DFT results

We ran revPBE on the (010) Mo2WTaSi8 surface in Cmm2 (t_film = 11.8 Å) and found that its electron work function is 4.28 eV.